Computed values

With hybrid DFT (HSE06), we obtain for Be_{Al}-Be_{Al} in wurtzite AlN (P6_3mc) (charge -1, spin 1/2, about Cs symmetry, nucleus: N with 1 Be at 1.73 Å and 3 Al at 1.88 to 1.90 Å, 3.29 Å from the atom with the most spin, mean of 2 alike) a ¹⁴N A-tensor eigenvalue of smallest magnitude of 1.00 MHz, an intermediate-magnitude principal value of the ¹⁴N hyperfine tensor of 1.02 MHz, a largest-magnitude principal component of the nitrogen-14 hyperfine interaction of 4.30 MHz and a core contribution to A_iso(¹⁴N) of -0.96 MHz.